DFT (PBE) predicts that a two-dimensional crystal of AuI has a thickness between the outermost atoms of 4.375 angstrom.

DFT (PBEsol) predicts that a two-dimensional crystal of HSnPS3 has a thickness between the outermost atoms of 5.330 angstrom, a lattice constant a of 4.516 angstrom, a lattice parameter b of 8.813 angstrom and an average distance from the S site to its first coordination shell of 2.036 angstrom.

DFT (PBEsol) predicts that a sheet of Ge4NH4I has a thickness between the outermost atoms of 4.419 angstrom, a lattice constant a of 4.734 angstrom, a lattice parameter b of 6.791 angstrom and an average distance from the I site to its first coordination shell of 2.596 angstrom.

PBE+D3(BJ) predicts that a two-dimensional crystal of In6GeSSe4 (remark: doubtful: a label or description may not fit the structure that was computed) has a thickness between the outermost atoms of 11.93 angstrom.